Task: estimate the r²SCAN+D3(BJ)-ATM result for Cd3Zn2Te5 [I-4m2].
Answer: m$_h$* (harmonic average over directions) 0.220 m_e

Task: estimate the r²SCAN result for Cd$_3$STe$_2$(11-20) surface [P3m1, no. 156] (6.6 Å film).
Answer: specific surface energy 0.29 J/m^2

Task: estimate the GGA-PBEsol result for Co$_2$Cu$_5$(101) surface [I4/mmm, no. 139] (10.0 Å film).
Answer: vacuum work function 4.52 eV

Task: estimate the PBEsol+DMFT result for Hf$_2$TiN [Immm, no. 71].
Answer: maximum long-time d-shell magnetic moment in the paramagnetic phase 0.112 μ_B, maximum short-time (τ = 0) d-shell moment 1.549 μ_B and quasiparticle mass renormalization 1.099

Task: estimate the HSE12 result for CuSnBi [F-43m, no. 216].
Answer: computed band gap E$_g$ 0.00 eV

Task: estimate the PBEsol+DMFT result for V6AlN [R-3].
Answer: computed band gap E$_g$ 0.00 eV

Q: What does PBEsol+SOC give for zinc-blende AlAs [F-43m]?
A: The computed largest spacing between adjacent energy levels near the Fermi level is 1.234 eV and the computed gap between the highest occupied and lowest unoccupied levels is 1.234 eV.
Experimentally, AlAs (F-43m) has a band gap of 2.17 eV (298 K).

Task: estimate the r²SCAN+rVV10 result for the (100) surface of NbNiGe [Pnma] (6.2 Å film).
Answer: specific surface energy 3.00 J/m^2